Relaxed structures from a DFT study of these cases:
- a Ge dangling bond (backed by two Si and one Ge) with added F near the interface of SiO2 on relaxed Si0.75Ge0.25(001)
- a Ge dangling bond (backed by two Si and one Ge) near the interface of SiO2 on relaxed Si0.75Ge0.25(001)

They can include metastable forms and reference structures, such as a clean host or a free molecule. Learned potentials proposed many of the starting structures, and made any amorphous part.

A periodic cell (FGe24H4O72Si112, charge -1), relaxed in r2SCAN:
213
Lattice="10.9898 0 0 0 10.9898 0 0.0872 0.6446 30.3031" pbc="T T T"
H 2.722 8.346 0.02
O 10.649 5.217 0.094
O 10.919 0.372 0.29
O 5.295 9.13 0.404
O 3.501 10.951 0.358
Ge 6.608 1.214 0.541
Ge 1.724 7.322 0.547
Si 4.694 4.706 0.701
Si 6.565 6.273 0.715
Si 0.952 1.54 0.833
Si 9.864 10.202 0.784
Si 9.505 4.363 0.873
Si 5.763 8.243 1.715
Si 2.74 0.405 1.786
Si 5.596 2.912 1.936
Si 2.873 5.696 1.877
Si 0.106 8.505 1.924
Si 8.202 0.209 2.053
Si 10.8 2.963 2.182
Si 8.216 5.669 2.235
Si 1.425 4.336 3.241
Si 4.203 7.12 3.208
Si 1.537 9.84 3.228
Si 4.155 1.597 3.252
Si 9.682 7.153 3.317
Si 6.93 9.672 3.274
Si 9.51 1.557 3.496
Si 6.946 4.16 3.454
Ge 5.529 0.145 4.624
Si 2.783 2.959 4.607
Ge 5.511 5.665 4.634
Si 2.851 8.463 4.627
Ge 0.062 0.146 4.67
Ge 0.055 5.706 4.661
Si 8.33 8.456 4.722
Si 8.245 2.894 4.907
Si 4.104 4.315 5.992
Ge 1.449 1.585 6.067
Si 9.685 4.314 6.103
Ge 6.943 7.037 6.076
Ge 1.446 7.12 6.062
Si 4.169 9.782 6.053
Si 9.662 9.805 6.118
Ge 6.787 1.57 6.219
Si 2.789 5.687 7.42
Si 5.541 8.444 7.435
Si 2.805 11.123 7.434
Si 8.29 0.181 7.467
Si 0.049 2.946 7.461
Si 8.34 5.673 7.471
Si 0.036 8.449 7.472
Si 5.355 3.057 7.592
F 4.284 4.164 8.645
Si 4.128 1.468 8.837
Si 9.677 1.554 8.806
Si 1.431 4.289 8.802
Si 7.01 4.283 8.822
Si 4.174 7.073 8.788
Si 9.662 7.069 8.823
Si 1.444 9.778 8.818
Si 6.949 9.768 8.8
Si 2.812 2.925 10.178
Si 8.358 2.927 10.188
Ge 11.012 5.632 10.18
Ge 5.573 5.682 10.185
Si 2.834 8.427 10.18
Si 8.296 8.437 10.18
Ge 5.556 11.123 10.197
Ge 0.068 11.168 10.205
Ge 1.459 1.612 11.631
Ge 6.957 1.586 11.599
Si 4.163 4.292 11.576
Si 9.66 4.268 11.618
Ge 1.451 7.019 11.573
Ge 6.93 7.087 11.611
Si 4.179 9.769 11.597
Si 9.643 9.782 11.551
Si 8.293 5.657 12.946
Si 10.986 8.389 12.883
Si 0.052 2.965 13.027
Si 5.558 3.005 12.958
Si 2.8 5.6 12.985
Si 5.514 8.424 13.002
Si 2.863 11.175 12.951
Si 8.336 11.154 12.964
Si 1.388 9.774 14.139
Si 4.266 1.592 14.298
Si 9.659 1.59 14.335
Si 4.089 7.039 14.317
Si 9.671 6.981 14.288
Si 6.979 9.748 14.299
Si 1.453 4.27 14.439
Si 6.886 4.402 14.357
Si 8.289 3.016 15.634
Si 2.654 8.413 15.569
Ge 0.084 11.134 15.632
Si 2.836 2.822 15.749
Si 8.349 8.373 15.651
Ge 5.686 11.174 15.669
Ge 0.076 5.725 15.817
Ge 5.476 5.805 15.795
Ge 3.754 10.142 16.709
Si 2.015 0.816 16.841
Si 10.128 9.338 16.852
Si 7.112 1.583 17.011
Si 0.889 7.7 16.973
Si 4.208 4.232 17.081
Si 6.895 7.25 17.141
Ge 9.749 4.14 17.176
H 10.751 3.079 17.651
O 8.356 0.967 17.926
O 7.525 6.128 18.137
O 3.275 5.066 18.199
O 6.317 8.398 18.188
H 3.933 9.743 18.164
Si 5.469 2.625 18.275
O 9.735 9.763 18.41
O 1.841 0.671 18.512
O 1.116 7.598 18.63
O 4.344 1.499 18.701
Si 8.733 5.415 18.931
Si 8.84 10.934 19.073
O 0.862 5.107 19.324
Si 2.897 1.504 19.418
O 2.228 2.954 19.401
Si 2.356 4.529 19.42
O 9.753 6.582 19.453
O 6.08 3.138 19.692
Si 0.365 6.609 19.665
Si 6.461 9.063 19.657
O 7.483 10.306 19.698
O 9.718 0.71 20.218
O 5.01 9.592 20.188
O 8.076 4.733 20.26
Si 6.62 4.215 20.744
O 5.535 5.409 20.841
O 6.988 7.988 20.769
O 3.133 1.061 20.944
O 2.963 4.915 20.86
O 3.788 7.382 20.876
O 0.754 6.924 21.198
Si 4.107 5.891 21.405
Si 4.19 8.86 21.387
Si 10.259 11.299 21.694
O 2.866 9.649 21.846
O 9.944 9.724 21.854
O 0.853 0.478 21.969
Si 2.438 11.195 22.115
O 6.767 3.463 22.158
Si 6.732 8.026 22.373
O 5.258 8.678 22.619
Si 0.427 6.638 22.748
O 9.446 1.133 22.819
O 6.856 6.531 22.948
O 4.044 5.854 23.015
O 10.916 5.143 23.123
O 10.108 7.486 23.129
O 7.825 8.918 23.144
Si 9.435 8.928 23.154
O 2.989 0.595 23.581
O 1.741 6.98 23.639
O 4.988 2.242 23.744
Si 6.345 3.097 23.667
Si 9.056 1.832 24.222
Si 3.097 6.323 24.244
O 7.489 2.158 24.281
O 9.908 3.173 24.377
Si 10.035 4.763 24.436
Si 7.039 5.872 24.415
O 6.199 4.487 24.493
O 9.906 9.575 24.52
Si 3.935 1.392 24.625
O 8.595 5.488 24.555
O 2.783 5.026 25.137
O 3.885 7.405 25.148
O 3.012 2.438 25.432
O 9.353 0.909 25.504
O 6.487 6.949 25.503
O 4.667 11.428 25.722
O 10.84 5.178 25.766
Si 10.065 10.493 25.8
O 0.665 10.684 26.01
Si 3.152 3.858 26.176
Si 5.117 7.519 26.203
O 5.215 9.06 26.69
O 4.607 4.043 26.851
Si 4.495 10.475 27.04
O 9.409 9.795 27.105
O 2.908 10.273 27.285
O 2.157 3.893 27.42
Si 10.577 5.144 27.355
Si 1.43 10.869 27.423
O 4.846 6.588 27.495
O 9.081 5.67 27.691
O 1.35 1.435 27.791
O 10.712 3.625 27.949
Si 5.142 5.065 27.985
O 0.673 6.17 28.003
O 6.716 4.722 28.081
Si 1.173 2.955 28.266
O 5.073 11.106 28.428
O 0.622 10.004 28.523
Si 10.053 9.522 28.564
Si 7.948 5.449 28.823
O 10.085 7.977 28.985
O 4.448 4.896 29.434
Si 0.323 6.971 29.377
O 7.364 6.824 29.491
H 7.408 2.38 29.605
O 9.237 10.336 29.688
O 1.546 3.033 29.824
O 8.557 4.49 29.992
Si 5.072 11.234 30.075

A periodic cell (FGe24H4O72Si112, charge -1), relaxed in r2SCAN:
213
Lattice="10.9898 0 0 0 10.9898 0 0.0872 0.6446 30.3031" pbc="T T T"
H 2.737 8.344 0.018
O 10.664 5.219 0.095
O 10.922 0.378 0.287
O 5.291 9.134 0.419
O 3.511 10.965 0.352
Ge 6.616 1.216 0.54
Ge 1.735 7.323 0.543
Si 4.701 4.707 0.7
Si 6.57 6.274 0.708
Si 0.958 1.545 0.825
Si 9.872 10.203 0.783
Si 9.517 4.368 0.874
Si 5.773 8.239 1.717
Si 2.746 0.415 1.779
Si 5.608 2.916 1.938
Si 2.88 5.697 1.878
Si 0.119 8.51 1.92
Si 8.212 0.214 2.05
Si 10.822 2.969 2.184
Si 8.222 5.676 2.229
Si 4.216 7.104 3.218
Si 1.549 9.851 3.222
Si 4.155 1.611 3.251
Si 1.447 4.337 3.259
Si 9.691 7.157 3.308
Si 6.946 9.672 3.268
Si 9.533 1.555 3.49
Si 6.961 4.166 3.453
Ge 5.51 0.125 4.599
Si 2.799 2.958 4.643
Si 2.867 8.475 4.612
Ge 0.083 0.156 4.677
Ge 0.045 5.697 4.656
Ge 5.528 5.653 4.654
Si 8.345 8.459 4.718
Si 8.293 2.922 4.892
Si 4.147 4.294 6.048
Ge 1.456 7.118 6.015
Ge 6.877 1.5 6.133
Ge 1.429 1.618 6.096
Si 9.713 4.311 6.146
Ge 6.946 7.054 6.068
Si 4.168 9.787 6.062
Si 9.688 9.796 6.114
Si 2.807 0.163 7.428
Si 2.814 5.699 7.353
Si 5.551 8.455 7.437
Si 8.332 0.173 7.487
Si 5.49 2.926 7.465
Si 0.132 3.034 7.547
Si 8.305 5.666 7.461
Si 0.053 8.427 7.473
Si 4.152 1.52 8.813
Si 9.694 1.602 8.794
Si 6.936 4.269 8.799
Si 4.165 7.071 8.756
Si 9.619 7.071 8.816
Si 1.446 9.79 8.816
Si 6.943 9.789 8.8
Si 1.58 4.429 8.941
F 2.654 5.504 10.012
Si 2.821 2.85 10.19
Si 8.309 2.918 10.174
Ge 5.523 5.646 10.154
Ge 10.923 5.649 10.199
Si 2.805 8.42 10.181
Si 8.27 8.442 10.174
Ge 5.549 11.146 10.191
Ge 0.034 11.159 10.191
Ge 1.444 1.562 11.626
Ge 6.941 1.585 11.614
Si 4.15 4.253 11.573
Si 9.604 4.26 11.612
Ge 1.377 7.045 11.598
Ge 6.906 7.052 11.574
Si 4.158 9.772 11.573
Si 9.615 9.781 11.555
Si 10.948 8.417 12.916
Si 0.04 2.963 12.998
Si 5.555 3.006 12.974
Si 2.77 5.599 12.97
Si 8.26 5.648 12.952
Si 5.492 8.406 12.969
Si 2.854 11.158 12.963
Si 8.319 11.152 12.967
Si 1.367 9.782 14.161
Si 4.253 1.589 14.301
Si 9.654 1.591 14.327
Si 4.066 7.03 14.305
Si 9.637 6.982 14.291
Si 6.956 9.731 14.283
Si 1.437 4.267 14.428
Si 6.869 4.401 14.378
Si 8.285 3.013 15.636
Si 2.638 8.407 15.567
Ge 0.07 11.147 15.649
Si 2.818 2.819 15.748
Si 8.323 8.371 15.655
Ge 5.667 11.156 15.664
Ge 0.053 5.72 15.807
Ge 5.453 5.809 15.799
Ge 3.736 10.133 16.715
Si 10.11 9.337 16.848
Si 2.003 0.816 16.854
Si 7.102 1.57 17.001
Si 0.871 7.694 16.965
Si 4.188 4.231 17.081
Si 6.874 7.249 17.147
Ge 9.739 4.137 17.18
H 10.746 3.084 17.66
O 8.342 0.962 17.928
O 7.511 6.127 18.139
O 3.258 5.054 18.21
O 6.299 8.397 18.196
H 3.919 9.732 18.169
Si 5.461 2.622 18.265
O 9.721 9.757 18.409
O 1.835 0.671 18.525
O 1.104 7.589 18.622
O 4.335 1.502 18.705
Si 8.723 5.416 18.93
Si 8.83 10.93 19.074
O 0.848 5.103 19.338
Si 2.892 1.501 19.43
O 2.217 2.949 19.433
Si 2.341 4.525 19.435
O 9.741 6.585 19.452
O 6.09 3.133 19.675
Si 0.353 6.609 19.665
Si 6.45 9.063 19.662
O 7.476 10.304 19.705
O 9.713 0.704 20.218
O 5.003 9.597 20.199
O 8.072 4.736 20.264
Si 6.619 4.205 20.738
O 5.525 5.392 20.841
O 6.978 7.985 20.771
O 2.947 4.922 20.873
O 3.793 7.38 20.873
O 3.136 1.047 20.952
O 0.744 6.936 21.195
Si 4.104 5.888 21.407
Si 4.186 8.856 21.394
Si 10.255 11.293 21.693
O 2.858 9.637 21.857
O 9.94 9.718 21.854
O 0.85 0.471 21.972
O 6.768 3.446 22.149
Si 2.434 11.185 22.122
Si 6.727 8.022 22.375
O 5.253 8.672 22.626
Si 0.425 6.641 22.745
O 9.445 1.127 22.82
O 6.856 6.525 22.943
O 4.049 5.861 23.018
O 10.912 5.144 23.113
O 10.109 7.486 23.142
O 7.822 8.912 23.147
Si 9.431 8.927 23.156
O 2.987 0.585 23.588
O 1.74 6.976 23.637
O 4.996 2.223 23.736
Si 6.348 3.086 23.66
Si 9.063 1.832 24.223
Si 3.096 6.322 24.244
O 7.497 2.16 24.286
O 9.92 3.171 24.371
Si 10.035 4.762 24.428
Si 7.034 5.861 24.408
O 6.191 4.478 24.481
O 9.898 9.58 24.521
Si 3.941 1.382 24.624
O 8.589 5.474 24.552
O 2.787 5.02 25.131
O 3.878 7.402 25.157
O 3.025 2.434 25.431
O 9.367 0.915 25.51
O 6.482 6.937 25.498
O 4.675 11.422 25.723
O 10.84 5.185 25.757
Si 10.07 10.494 25.8
O 0.672 10.672 26.008
Si 3.161 3.855 26.172
Si 5.117 7.513 26.203
O 5.22 9.053 26.691
O 4.614 4.043 26.85
Si 4.503 10.47 27.04
O 9.414 9.798 27.107
Si 10.581 5.147 27.346
O 2.916 10.275 27.29
O 2.164 3.892 27.414
Si 1.435 10.867 27.42
O 4.852 6.585 27.5
O 9.085 5.671 27.687
O 1.349 1.434 27.782
O 10.716 3.626 27.937
Si 5.148 5.062 27.986
O 0.677 6.17 27.998
O 6.722 4.716 28.086
Si 1.175 2.955 28.256
O 5.085 11.098 28.43
O 0.628 10.005 28.525
Si 10.059 9.522 28.565
Si 7.956 5.446 28.821
O 10.093 7.977 28.984
O 4.453 4.89 29.436
Si 0.332 6.972 29.373
O 7.372 6.823 29.487
H 7.415 2.387 29.607
O 9.242 10.334 29.69
O 1.547 3.035 29.814
O 8.572 4.492 29.993
Si 5.079 11.235 30.075

A periodic cell (FGe24H4O72Si112, charge -1), relaxed in r2SCAN:
213
Lattice="10.9898 0 0 0 10.9898 0 0.0872 0.6446 30.3031" pbc="T T T"
H 2.732 8.332 0.015
O 10.639 5.23 0.11
O 10.92 0.369 0.284
O 5.288 9.119 0.419
O 3.506 10.948 0.367
Ge 6.608 1.204 0.537
Ge 1.731 7.31 0.539
Si 4.697 4.701 0.695
Si 6.573 6.262 0.712
Si 0.957 1.53 0.83
Si 9.87 10.191 0.773
Si 9.509 4.356 0.886
Si 5.773 8.226 1.719
Si 2.739 0.394 1.793
Si 5.594 2.904 1.929
Si 2.881 5.689 1.877
Si 0.112 8.494 1.912
Si 8.209 0.201 2.04
Si 10.826 2.96 2.187
Si 8.211 5.658 2.247
Si 4.216 7.091 3.225
Si 1.542 9.818 3.226
Si 4.15 1.604 3.255
Si 1.454 4.328 3.258
Si 9.692 7.144 3.311
Si 6.946 9.662 3.266
Si 9.529 1.541 3.479
Si 6.93 4.152 3.456
Ge 5.509 0.116 4.594
Si 2.862 8.446 4.627
Ge 0.072 0.13 4.664
Si 2.805 2.958 4.653
Ge 5.511 5.641 4.677
Ge 0.065 5.694 4.656
Si 8.343 8.445 4.717
Si 8.272 2.901 4.873
Ge 6.872 1.484 6.135
Ge 1.437 1.579 6.065
Si 4.134 4.289 6.091
Si 9.688 4.312 6.095
Ge 6.947 7.045 6.074
Ge 1.473 7.084 6.06
Si 4.165 9.779 6.053
Si 9.687 9.777 6.115
Si 5.534 8.442 7.428
Si 2.814 11.142 7.427
Si 0.044 2.947 7.453
Si 5.503 2.919 7.474
Si 2.804 5.666 7.456
Si 8.33 5.665 7.456
Si 0.063 8.422 7.479
Si 8.318 11.133 7.484
Si 4.153 1.515 8.809
Si 9.674 1.56 8.806
Si 1.438 4.26 8.811
Si 6.982 4.256 8.784
Si 4.197 7.059 8.798
Si 9.658 7.052 8.827
Si 1.46 9.782 8.823
Si 6.932 9.765 8.803
Ge 5.63 5.659 10.143
Si 2.799 2.857 10.157
Si 8.329 2.914 10.183
Ge 11.015 5.639 10.196
Si 2.822 8.422 10.196
Si 8.295 8.44 10.172
Ge 0.051 11.155 10.198
Ge 5.56 11.152 10.195
F 2.955 5.524 10.338
Si 4.025 4.421 11.439
Ge 1.449 1.573 11.624
Ge 6.915 1.625 11.624
Si 9.64 4.27 11.601
Ge 1.4 7.061 11.63
Ge 6.949 7.07 11.591
Si 4.169 9.783 11.581
Si 9.606 9.805 11.553
Si 5.464 3.089 12.883
Si 10.931 8.432 12.906
Si 0.051 2.971 13.006
Si 2.76 5.625 13.048
Si 8.284 5.647 12.954
Si 5.502 8.411 12.972
Si 2.863 11.175 12.963
Si 8.305 11.179 12.96
Si 1.368 9.79 14.15
Si 4.263 1.632 14.274
Si 9.652 1.602 14.326
Si 6.846 4.391 14.334
Si 9.643 6.99 14.297
Si 4.08 7.054 14.336
Si 6.959 9.746 14.28
Si 1.427 4.275 14.463
Si 8.269 3.026 15.619
Si 2.641 8.431 15.575
Ge 0.074 11.156 15.642
Ge 5.664 11.184 15.642
Si 8.325 8.383 15.654
Si 2.825 2.829 15.751
Ge 0.047 5.732 15.827
Ge 5.475 5.812 15.798
Ge 3.741 10.162 16.708
Si 10.114 9.348 16.845
Si 2.006 0.833 16.851
Si 7.101 1.58 16.991
Si 0.875 7.708 16.971
Si 4.199 4.241 17.08
Ge 9.718 4.148 17.178
Si 6.881 7.26 17.15
H 10.728 3.092 17.649
O 8.342 0.969 17.917
O 3.274 5.066 18.212
O 7.515 6.15 18.157
O 6.297 8.41 18.193
H 3.936 9.762 18.161
Si 5.466 2.629 18.263
O 9.719 9.765 18.405
O 1.836 0.682 18.522
O 1.107 7.607 18.629
O 4.341 1.512 18.712
Si 8.724 5.427 18.94
Si 8.828 10.94 19.066
O 0.858 5.116 19.328
Si 2.893 1.511 19.428
O 2.221 2.96 19.427
Si 2.35 4.535 19.43
O 9.749 6.59 19.461
O 6.103 3.144 19.668
Si 0.361 6.618 19.666
Si 6.45 9.074 19.659
O 7.473 10.317 19.701
O 9.713 0.713 20.21
O 5.002 9.604 20.2
O 8.076 4.748 20.276
Si 6.622 4.21 20.74
O 5.528 5.396 20.849
O 6.981 7.998 20.77
O 2.95 4.927 20.873
O 3.796 7.385 20.882
O 3.13 1.056 20.952
O 0.757 6.938 21.198
Si 4.106 5.891 21.412
Si 4.189 8.863 21.397
Si 10.253 11.294 21.683
O 9.939 9.718 21.839
O 2.861 9.645 21.859
O 0.846 0.474 21.973
O 6.767 3.443 22.148
Si 2.432 11.192 22.12
Si 6.732 8.032 22.374
O 5.258 8.682 22.629
Si 0.434 6.648 22.748
O 9.435 1.12 22.812
O 6.86 6.533 22.942
O 4.048 5.86 23.024
O 10.928 5.151 23.122
O 10.113 7.49 23.136
O 7.828 8.918 23.149
Si 9.437 8.932 23.147
O 2.983 0.593 23.588
O 1.746 6.991 23.643
O 4.993 2.231 23.742
Si 6.349 3.088 23.66
Si 9.06 1.83 24.212
Si 3.098 6.328 24.249
O 7.493 2.155 24.285
O 9.914 3.171 24.347
Si 10.041 4.76 24.427
Si 7.043 5.867 24.404
O 6.203 4.482 24.479
O 8.6 5.483 24.549
O 9.919 9.591 24.505
Si 3.935 1.389 24.625
O 2.777 5.032 25.141
O 3.889 7.404 25.161
O 3.019 2.443 25.429
O 9.372 0.92 25.502
O 6.493 6.939 25.499
O 4.664 11.428 25.728
O 10.84 5.158 25.767
Si 10.079 10.5 25.79
O 0.678 10.684 26.007
Si 3.157 3.862 26.173
Si 5.13 7.516 26.203
O 5.236 9.058 26.687
O 4.614 4.053 26.842
Si 4.502 10.466 27.039
O 9.42 9.797 27.092
O 2.918 10.246 27.286
O 2.17 3.887 27.424
Si 10.582 5.117 27.354
Si 1.445 10.857 27.419
O 4.869 6.592 27.504
O 9.086 5.639 27.697
O 1.386 1.421 27.796
O 10.724 3.597 27.947
Si 5.148 5.064 27.986
O 0.674 6.14 28.012
O 6.717 4.703 28.1
Si 1.191 2.941 28.265
O 5.073 11.093 28.435
O 0.63 9.998 28.52
Si 10.061 9.515 28.55
Si 7.957 5.426 28.832
O 10.094 7.968 28.962
O 4.442 4.894 29.431
Si 0.323 6.96 29.373
O 7.384 6.808 29.497
H 7.402 2.373 29.6
O 9.243 10.323 29.679
O 1.558 3.024 29.826
O 8.568 4.471 30.006
Si 5.072 11.221 30.08

A periodic cell (FGe24H4O72Si112, charge -1), relaxed in r2SCAN:
213
Lattice="10.9898 0 0 0 10.9898 0 0.0872 0.6446 30.3031" pbc="T T T"
H 2.713 8.348 0.009
O 10.619 5.249 0.11
O 10.895 0.406 0.264
O 3.489 10.992 0.343
O 5.254 9.144 0.429
Ge 6.596 1.224 0.543
Ge 1.711 7.329 0.538
Si 4.668 4.72 0.68
Si 6.547 6.279 0.69
Si 0.929 1.573 0.813
Si 9.854 10.223 0.763
Si 9.484 4.38 0.885
Si 5.758 8.24 1.712
Si 2.716 0.449 1.762
Si 5.559 2.928 1.912
Si 2.861 5.71 1.878
Si 0.091 8.523 1.902
Si 8.197 0.219 2.044
Si 10.798 2.986 2.187
Si 8.179 5.686 2.234
Si 4.198 7.125 3.208
Si 1.518 9.884 3.177
Si 4.128 1.626 3.254
Si 1.424 4.356 3.254
Si 9.667 7.166 3.296
Si 6.93 9.677 3.267
Si 6.882 4.18 3.425
Si 9.497 1.575 3.481
Ge 5.5 0.139 4.603
Ge 0.042 0.152 4.645
Si 2.778 2.979 4.649
Si 2.858 8.541 4.553
Ge 0.04 5.728 4.653
Ge 5.47 5.659 4.66
Si 8.318 8.455 4.722
Si 8.24 2.969 4.844
Ge 1.474 7.194 5.967
Ge 6.868 1.528 6.121
Ge 1.434 1.566 6.061
Si 4.103 4.31 6.093
Si 9.669 4.347 6.119
Ge 6.915 7.037 6.075
Si 4.154 9.798 6.066
Si 9.668 9.799 6.109
Si 10.979 2.887 7.401
Si 2.757 5.748 7.36
Si 5.51 8.43 7.438
Si 2.802 0.159 7.452
Si 8.294 0.163 7.474
Si 5.485 2.944 7.469
Si 8.293 5.679 7.478
Si 0.033 8.422 7.457
Si 0.666 4.989 8.063
Si 4.171 1.527 8.823
Si 9.662 1.553 8.815
Si 6.925 4.277 8.805
Si 4.131 7.039 8.784
Si 9.589 7.117 8.825
Si 1.433 9.77 8.812
Si 6.899 9.788 8.797
F 2.163 3.895 9.673
Si 8.318 2.927 10.179
Ge 5.513 5.638 10.178
Ge 10.91 5.7 10.201
Si 2.81 8.406 10.185
Si 8.239 8.477 10.182
Ge 0.054 11.147 10.208
Ge 5.547 11.15 10.214
Si 3.038 2.766 10.44
Ge 6.989 1.562 11.629
Si 9.65 4.244 11.614
Ge 1.455 6.977 11.58
Ge 6.917 7.05 11.587
Si 4.175 9.746 11.588
Si 9.643 9.754 11.571
Ge 1.47 1.516 11.687
Si 4.292 4.255 11.716
Si 8.293 5.627 12.944
Si 11 8.355 12.891
Si 0.066 2.946 13.017
Si 2.81 5.565 13
Si 5.514 8.39 12.988
Si 2.883 11.11 13.002
Si 8.362 11.127 12.989
Si 5.66 2.964 13.062
Si 1.388 9.73 14.172
Si 4.284 1.558 14.328
Si 9.682 1.577 14.347
Si 4.093 7.018 14.321
Si 9.671 6.954 14.285
Si 6.984 9.715 14.296
Si 1.46 4.239 14.448
Si 6.938 4.402 14.426
Si 2.662 8.378 15.59
Ge 0.094 11.115 15.65
Si 8.335 3.002 15.672
Si 8.356 8.347 15.653
Ge 5.697 11.131 15.689
Si 2.846 2.796 15.763
Ge 0.076 5.698 15.82
Ge 5.478 5.795 15.816
Ge 3.76 10.11 16.731
Si 2.026 0.79 16.86
Si 10.131 9.316 16.859
Si 7.124 1.56 17.014
Si 0.892 7.675 16.978
Si 4.209 4.219 17.094
Ge 9.783 4.117 17.218
Si 6.904 7.235 17.154
H 10.796 3.073 17.701
O 8.368 0.946 17.93
O 7.54 6.107 18.14
O 3.267 5.047 18.208
O 6.338 8.389 18.199
H 3.934 9.711 18.186
Si 5.481 2.612 18.278
O 9.734 9.736 18.417
O 1.855 0.653 18.531
O 1.126 7.58 18.633
O 4.353 1.495 18.716
Si 8.747 5.408 18.948
Si 8.852 10.918 19.079
O 0.861 5.098 19.35
Si 2.905 1.494 19.434
O 2.225 2.94 19.42
Si 2.354 4.516 19.436
O 9.759 6.584 19.464
O 6.117 3.127 19.682
Si 0.371 6.605 19.677
Si 6.474 9.057 19.666
O 7.494 10.302 19.713
O 9.739 0.701 20.212
O 5.021 9.587 20.192
O 8.09 4.734 20.281
Si 6.633 4.204 20.747
O 5.539 5.392 20.834
O 6.999 7.982 20.777
O 2.968 4.908 20.871
O 3.804 7.374 20.869
O 3.143 1.053 20.96
O 0.765 6.94 21.203
Si 4.118 5.883 21.405
Si 4.199 8.851 21.387
Si 10.266 11.289 21.692
O 2.872 9.636 21.845
O 9.937 9.716 21.844
O 0.859 11.45 21.979
Si 2.445 11.181 22.125
O 6.769 3.45 22.16
Si 6.738 8.02 22.38
O 5.264 8.673 22.622
O 9.449 1.128 22.811
Si 0.442 6.65 22.753
O 6.855 6.521 22.945
O 4.057 5.858 23.014
O 10.934 5.152 23.118
O 10.121 7.491 23.142
O 7.831 8.907 23.158
Si 9.44 8.93 23.155
O 2.999 0.576 23.59
O 1.757 6.996 23.637
O 5.001 2.226 23.747
Si 6.353 3.088 23.672
Si 9.072 1.837 24.214
Si 3.109 6.33 24.241
O 7.505 2.159 24.286
O 9.927 3.176 24.348
Si 10.045 4.766 24.423
Si 7.043 5.864 24.412
O 6.201 4.481 24.493
O 8.599 5.479 24.538
O 9.924 9.599 24.505
Si 3.939 1.386 24.629
O 2.783 5.032 25.125
O 3.9 7.41 25.146
O 3.011 2.442 25.415
O 9.383 0.927 25.501
O 6.499 6.945 25.5
O 4.666 11.431 25.736
O 10.836 5.185 25.759
Si 10.085 10.505 25.793
O 0.684 10.685 26.01
Si 3.147 3.861 26.162
Si 5.132 7.522 26.201
O 5.231 9.062 26.688
O 4.599 4.048 26.841
Si 4.502 10.471 27.048
O 9.416 9.805 27.088
Si 10.561 5.132 27.346
O 2.917 10.258 27.297
O 2.143 3.897 27.397
Si 1.442 10.867 27.427
O 4.856 6.591 27.49
O 9.062 5.649 27.678
O 1.376 1.433 27.794
O 10.697 3.603 27.916
Si 5.128 5.065 27.982
O 0.653 6.148 28.012
O 6.697 4.705 28.101
Si 1.165 2.957 28.248
O 5.078 11.103 28.436
O 0.62 10.011 28.524
Si 10.05 9.53 28.552
Si 7.938 5.438 28.822
O 10.077 7.982 28.959
O 4.404 4.909 29.417
Si 0.306 6.974 29.373
O 7.364 6.824 29.475
H 7.39 2.388 29.603
O 9.228 10.347 29.669
O 1.521 3.069 29.806
O 8.554 4.489 29.996
Si 5.06 11.247 30.082
